Computed values

The reaction [C5H8O2]H* + RuO4 → [C5H8O2]ORuO2(OH)* at a full inhibitor layer of pivalic acid (bound by tBuCOOH + OH* → C5H9O2* + H2O; 2.8 per nm²), less one molecule per cell, on a-SiO₂ with a surface OH coverage of 4.1 per nm² (1.45 nm² cell) was studied in r2SCAN+rVV10 (remark: one patch of a glass that a learned potential made; the slab has a lower form), where its reacting H–O bond distance at the saddle point equals 1.11 Å, its reacting C–O bond distance at the saddle point equals 2.45 Å and its reacting C–H bond distance at the saddle point equals 1.50 Å.